Calculations on a 5-layer stack of BN in Ab Bc Ca Ac Cb stacking (sites lettered from the bottom, anions in capitals) with r2SCAN+rVV10 (remark: not checked against measurements) yield an avg. ESP at layer 5 atoms minus avg. ESP at layer 4 atoms (bottom-up numbering) of 91.1 mV and a transferred electron density Δn from layer 4 (lower) to layer 5 (upper) of -2.96 ×10¹² cm⁻².
With HSE06 on r2SCAN geometries, we obtain for a Zn atom (bonded to 4 O; to 3 O without the defect; 2.62 Å from the defect) at an O vacancy (charge +2; the missing O was bonded to 1 Ga and 2 Zn; nearest metals Zn at 1.9 Å, Ga at 2.1 Å, Zn at 2.6 Å, Zn at 2.8 Å and Zn at 3.3 Å) in amorphous InGaZnO<sub>4</sub> (remark: such values missed their lab check; a learned potential made the glass) a ⁶⁷Zn quadrupole coupling constant (C_Q) of -31.4 MHz.
Calculations on a C atom (bonded to 3 H and N; C-N 1.48 Å; one of 5 alike) of intact adsorbed HfCp(NMe2)3 on bare Si(100) slab with p(2×2) dimer buckling (coverage 0.85 per nm²) with r2SCAN ΔSCF on r2SCAN+rVV10 geometries (remark: its lab check passed, but had no case like this; partly dissociated, with a bond stretched by over 18%) yield a C 1s binding energy (referenced to the vacuum level of the adsorbate-free surface, calibrated to one measured line) of 291.15 eV.
With r2SCAN ΔSCF, we obtain for F on O's site in wurtzite BeO (P63mc) (charge +1, atom: O with 4 Be at 1.58 to 1.68 Å, 2.7 Å from the defect) (remark: such values missed their lab check) a binding-energy shift of the O 1s photoemission peak from its position in the defect-free material of 0.82 eV, an initial-state component of the oxygen 1s XPS chemical shift, referenced to the defect-free host of 0.79 eV and a core-hole screening component of the oxygen 1s XPS chemical shift vs. the defect-free crystal of 0.03 eV.
With RPBE//rev-vdW-DF2, we obtain for CH2CHCHCH adsorbed on Al-terminated θ-CuAl2(001) (remark: the same calculation in rev-vdW-DF2 missed its lab check) an energy of formation from CH<sub>4</sub>(g) and H<sub>2</sub>(g) of 4.66 eV.
Calculations on Sn at the Cd position in greenockite (CdS) with HSE06 hybrid DFT yield a nearest-neighbor Sn-S distance (charge state +2) of 2.42 Å, a distance of the Sn atom from the lattice site, charge +2 of 0.02 Å, a nearest-neighbor Sn-S distance (charge state +1) of 2.56 Å and a distance of the Sn atom from the lattice site, charge +1 of 0.01 Å.
Calculations on the gas-phase electron-impact dissociative ionization MnF + e⁻ → Mn⁺ + F + 2e⁻ with PBE0-D3(BJ)//ωB97X-D3(BJ) (remark: not checked against measurements) yield a reaction threshold energy from thermochemistry at 0 K of 11.86 eV.
Calculations on wurtzite AlN with Be on 2.08% of the cation sites and O on 2.08% of the anion sites (stress-free, one quasi-random Al47BeN47O cell, uniform polarization reversal through the layered hexagonal structure) with r2SCAN meta-GGA (remark: the same calculation in r2SCAN+rVV10 missed its lab check; real films switch at far lower fields) yield a homogeneous-switching coercive field from the path's steepest slope, forward of 32.4 MV/cm and a backward intrinsic coercive field (maximum-slope estimate from the switching path) of 32.5 MV/cm.
With optB88-vdW//r2SCAN+rVV10, we obtain for HfCl4 adsorbed on a full inhibitor layer of butanal (bound by butanal → C4H7O* + H*; 3.8 per nm²), less one molecule per cell, on clean (001) surface of C54-TiSi<sub>2</sub> (1.57 nm² cell) (remark: not checked against measurements; the inhibitors move aside, over an unknown barrier; the slab has a lower form) an adsorption energy of the intact molecule, negative when bound of -1.72 eV.
With harmonic transition-state theory on r2SCAN+rVV10//rev-vdW-DF2, we obtain for the reaction Ni(Cp)* → Ni* + (Cp)* on Al/Ni-terminated NiAl(110) precovered with 2.1 I per nm² (0.94 nm² cell) (remark: the same calculation in rev-vdW-DF2 missed its lab check on clean surfaces' barriers; only an estimate, as no saddle converged) a log10 of the forward rate constant in s⁻¹ at 200 °C of -6.6, a log10 of the forward rate constant in s⁻¹ at 300 °C of -3.2, a log10 of the forward rate constant in s⁻¹ at 400 °C of -0.8 and a base-10 logarithm of the per-site reverse rate constant in s⁻¹ at 300 °C and unit coverages of 6.8.
Calculations on gaseous Fe(allyl)2 (name: bis(allyl)iron) with ωB97M-V//ωB97X-D3(BJ) yield a ground-state 2S + 1 value of 3.
Calculations on the B–F complex (B<sub>Si</sub>–F<sub>i</sub>) in α-quartz SiO<sub>2</sub> (P3<sub>2</sub>21, no. 154) (charge -1, C1 symmetry, local vibrational mode: the 3rd highest of 4, in a phonon gap) with PBEsol at r2SCAN's lattice (remark: its lab check passed, but had no case like this) yield a harmonic vibrational wavenumber of 924 cm⁻¹.
Calculations on a free-standing (010) film of 6 cation layers cut from monoclinic (P21/c) HfO2 (with 2 NH3 taken up on each face per 26 Å² cell) with r2SCAN+rVV10 (remark: not checked against measurements; sensitive to the arrangement of H; the k-mesh can miss a band edge) yield an electron affinity measured from the bulk E<sub>C</sub> to the mean of the two surface vacuum levels of 0.17 eV.
With ωB97M-V//r2SCAN+rVV10 with a CCSD(T) cluster correction, we obtain for the reaction H* + H* → H2(g) (recombinative desorption) at the two atoms of one dimer (Ge-H and Ge-H) on Si(001)-2x1:H (2.36 nm² cell) (remark: not checked against measurements) a reaction energy including product desorption of 1.60 eV, a surface reaction energy excluding product desorption of 1.54 eV and a desorption energy of the volatile product of 0.07 eV.
With transition-state theory on optB88-vdW//r2SCAN+rVV10 (no better than guessing on published processes), we obtain for the initial uptake of MoCl5 after the inhibitor pyridine (100 Pa; a full layer wherever it stays) on bare C54-TiSi2(001) versus amorphous SiO2 with 4.1 OH per nm² (precursor at 10 Pa) (remark: r2SCAN+rVV10 missed its lab check on sticking probabilities; first steps on ideal surfaces, not a film's selectivity; one patch of a glass that a learned potential made; the slab has a lower form; this approach missed its lab check on selectivity; uptake on SiO2 may be too low; uptake on TiSi2(001) is rough) a decimal log of the ratio of uptake rates on TiSi<sub>2</sub>(001) and on SiO<sub>2</sub> at 250 °C of 0.0.
With rev-vdW-DF2//r2SCAN+rVV10, we obtain for the etch step *MoOF3 + *F → MoOF4(g) (the Mo is an adatom, and takes F from the terrace) on Mo(110) with 8.0 F per nm² on its terrace (1.12 nm² cell) (remark: not checked against measurements; the reference surface isn't in its lowest form) a net reaction energy after product desorption of 3.25 eV, a reaction energy excluding product desorption of 0.33 eV and an energy to desorb the gaseous product of 2.92 eV.
Calculations on SiIN(CH<sub>3</sub>)<sub>2</sub>* → SiN(CH<sub>3</sub>)<sub>2</sub>* + I* on the Si-terminated tetragonal MoSi<sub>2</sub>(112) surface with harmonic transition-state theory on optB88-vdW//rev-vdW-DF2 (remark: the same calculation in rev-vdW-DF2 missed its lab check on barriers) yield a log10 of the forward rate constant in s⁻¹ at 200 °C of 10.8, a log10 of the forward rate constant in s⁻¹ at 300 °C of 11.0, a log10 of the forward rate constant in s⁻¹ at 400 °C of 11.2 and a base-10 logarithm of the per-site reverse rate constant in s⁻¹ at 300 °C and unit coverages of 9.6.
With r2SCAN+rVV10, we obtain for AlMe3 adsorbed on bare CoSi2(111), ending in a Si-Co-Si trilayer (coverage 0.91 per nm², intact) (remark: at best metastable, as a reacted form is lower in r2SCAN+rVV10) a shortest adsorbate–surface Al–Co distance of 2.67 Å, a shortest adsorbate–surface Al–Si distance of 2.54 Å, a shortest adsorbate–surface C–Co distance of 2.14 Å, a largest change in aluminum-carbon bond length on adsorption of 0.254 Å and a largest change in carbon-hydrogen bond length on adsorption of 0.021 Å.
Calculations on the gas-phase DEA reaction InHI<sub>2</sub> + e⁻ → InHI⁻ + I with ωB97M-V//ωB97X-D3(BJ) (remark: not checked against measurements) yield a reaction threshold energy from thermochemistry at 0 K of 0.42 eV.
Calculations on the reaction 1/2 H2(g) → H(surface) on H-covered TiN(100) at a coverage of 8.4 H atoms/nm², starting from the clean surface (0.71 nm² cell) with r2SCAN+rVV10 (remark: not checked against measurements; a rebuilt layer, which a real surface needn't reach) yield a mean energy of reaction for building up this coverage from zero of 0.02 eV and a ΔE<sub>r</sub> averaged over the coverage interval starting at 5.6 nm⁻² and ending at this coverage of -0.18 eV.
Calculations on MoO(HCl)(NH2)Cl adsorbed on Mo/N-terminated β-Mo2N(001) with rev-vdW-DF2 (remark: this method missed its lab check; some starts fell apart, so it may be short-lived) yield a formation energy referenced to solid Mo and gas-phase HCl, NH<sub>3</sub>, H<sub>2</sub>O and H<sub>2</sub> of -3.76 eV.
With HSE06 hybrid DFT, we obtain for Sb at the Ge site of monolayer GeS in its puckered, phosphorene-type phase (free-standing) (remark: not checked against measurements) a formation energy when neutral (from solid Sb and diamond-structure Ge) of 1.15 eV.
Calculations on the aqueous cleavage of the Si-C bond of SiF3-CH2SiH3 (a cluster model of SiC or SiCO) by acid hydrolysis with H3O⁺ (3 further explicit waters, etchant at 1 mol/L, associative path) with ωB97M-V/C-PCM//B3LYP-D4 (remark: this method missed its lab check; probably too high, as the hydronium must stay beside the bond) yield a largest free energy barrier at 25 °C measured from the reactants or any preceding minimum of 192.8 kJ/mol and a log10 of the pseudo-first-order Eyring rate constant per bond in s⁻¹ at 25 °C and 1 mol/L etchant of -21.0.
Calculations on scission of surface-bound Rh(CO)<sub>4</sub> into surface-bound Rh(CO)<sub>3</sub> and CO on Rh(111) predosed with O to 4.0 atoms/nm² (1.01 nm² cell) with rev-vdW-DF2 (remark: this method missed its lab check on clean surfaces' barriers; the layer rearranges into a higher form than its reference, and a lower one may exist; the search may have missed a lower arrangement of the layer) yield an E<sub>a</sub> of the reverse step, with the products adsorbed apart as the reference of 0.61 eV.
Calculations on Pt (Fm-3m, no. 225) (in tension along [110], other stresses relaxed) with r2SCAN meta-GGA (remark: a lower, probably false magnetic state was set aside) yield an ε<sub>trans</sub> (⊥ load, ⊥ [001]) at ε<sub>axial</sub> = +1% of -0.3 %, an ε<sub>trans</sub> (⊥ load, ⊥ [001]) at ε<sub>axial</sub> = +1.75% of -0.5 %, an ε<sub>trans</sub> (⊥ load, ⊥ [001]) at ε<sub>axial</sub> = +2.1% of -0.6 %, an ε<sub>trans</sub> (⊥ load, ⊥ [001]) at ε<sub>axial</sub> = +2.5% of -0.7 %, an ε<sub>trans</sub> (⊥ load, ⊥ [001]) at ε<sub>axial</sub> = +3% of -0.8 % and an ε<sub>trans</sub> (⊥ load, ⊥ [001]) at ε<sub>axial</sub> = +3.8% of -1.0 %.
With r2SCAN+rVV10, we obtain for a single adsorbed Cu atom on Cu(100) surface-alloyed with Mg to 25% of the top layer (remark: this method missed its lab check on metal adatoms; the adatom is metastable, as it's lower once it enters or rearranges the surface; the added element's arrangement is assumed) an E<sub>ads</sub> (vs. isolated atom, negative = bound) of -3.338 eV.
Calculations on the mean line of the regular Si atoms inside the amorphous SiO2 in a stack of nitrided Si(001)/SiO<sub>2</sub> stack with r2SCAN ΔSCF on HSE06 geometries (remark: one small model of the interface; includes this model's interface dipole) yield a Si 2p CEBE (zero at E<sub>V</sub> of Si, scale calibrated to one measured line) of 103.43 eV.
With r2SCAN meta-GGA, we obtain for an In atom (bonded to 5 O; 3.69 Å from the defect) at an O vacancy (charge +2; the missing O was bonded to 2 In and 2 Ga; nearest metals In at 2.2 Å, Ga at 2.4 Å, In at 2.5 Å, Ga at 2.6 Å and Ga at 3.4 Å) in a-InGaO (In:Ga = 3:1) (remark: such values missed their lab check, which had only other elements; a learned potential made the glass; includes a lasting rearrangement of the glass; the sign means little, as η is near 1) a ¹¹⁵In NMR quadrupolar coupling parameter C_Q of 183 MHz and an EFG tensor asymmetry of 0.90.
Calculations on the TS2 structure for aqueous-phase Si–O scission of Si(OSiH<sub>3</sub>)<sub>2</sub>(OH)-OSiH<sub>3</sub> (a molecular model of SiO<sub>2</sub>) by the H<sub>2</sub>PO<sub>4</sub>⁻ anion (3 further explicit waters, etchant at 1 mol/L, associative path; at this point: Si-O breaks and H transfer) with B3LYP-D4/C-PCM yield a silicon–oxygen separation along the bond to the leaving group of 1.896 Å and an imaginary frequency magnitude of 688 cm⁻¹.
With HSE06 on r2SCAN geometries, we obtain for an O atom (bonded to 2 In, 1 Ga and 1 Zn; 3.51 Å from the defect) at interstitial H (charge -1; as H on metal; nearest metals Zn at 1.6 Å, In at 2.0 Å, Zn at 3.0 Å, Ga at 3.1 Å and Zn at 3.2 Å) in amorphous In-Ga-Zn oxide (In:Ga:Zn = 5:1:6) (remark: such values missed their lab check; a learned potential made the glass; usually not the lowest form at this charge) an oxygen-17 quadrupolar coupling C_Q of 1.40 MHz.
Calculations on the gas-phase dissociative ionization e⁻ + Si(allyl)F3 → SiF3 + allyl⁺ + 2 e⁻ with PBE0-D3(BJ)//ωB97X-D3(BJ) (remark: not checked against measurements) yield a reaction threshold energy from thermochemistry at 0 K of 11.61 eV.
Calculations on the reaction Ru(dmpd)2 → C14H21Ru* + H* (by C-H scission; Ru(dmpd)2 = bis(2,4-dimethylpentadienyl)ruthenium) at a full inhibitor layer of (dimethylamino)trimethylsilane (bound by SiMe3(NMe2) → SiC5H14N* + ½ H2; 1.9 per nm²) on clean ruthenium (0001) surface (1.57 nm² cell) with r2SCAN+rVV10 (remark: an unconfirmed saddle; the inhibitors move aside, over an unknown barrier) yield a QTAIM charge of the reacting C atom at the transition state of -0.33 e and a QTAIM charge of the reacting H atom at the transition state of -0.04 e.